Simulation summary

HSE06 predicts that Sc$_{6}$MgZnN$_{2}$ (R32) has a calculated bandgap of 0.00 eV.
r²SCAN gives Fe3Ni5 (P4/mmm) (at 9 GPa) a cell volume per atom of 10.5 Å³/atom.